Simulation summary

Si dangling bond (backed by two Si and one Ge) with N in place of the Si near the interface of SiO2 on Si0.5Ge0.5(001) strained to Si, 0.8 Å deep in Si0.5Ge0.5, measured from interface 2
functional: TASK
remark: one site in one model; shallow levels aren't counted
charge state stable throughout the band gap of Si0.5Ge0.5: 0.00 e